First-principles data

crystal & case & method & remark & result \\
\hline
Ag substituting for Cu at the (211) twin boundary in θ-CuAl2 & substituting on the most open Cu site, one solute atom per 0.74 nm² & r²SCAN & not checked against measurements & E_seg relative to a substitutional site in bulk CuAl2 (negative if bound) -0.12 eV \\
θ-CuAl2(001) (Al-terminated)/WC-type TaN(0001) (Ta-terminated) CSL interface with P in place of Cu & 1.08 nm² of interface per solute atom, surface cell ratio 3:15, relative rotation 15°, residual TaN strain 0.1% / -3.7% & r²SCAN & not checked against measurements; an idealized interface, with no sites tried inside the TaN & energy change on moving the solute from a substitutional site in bulk CuAl2 to the most stable segregation site -0.90 eV \\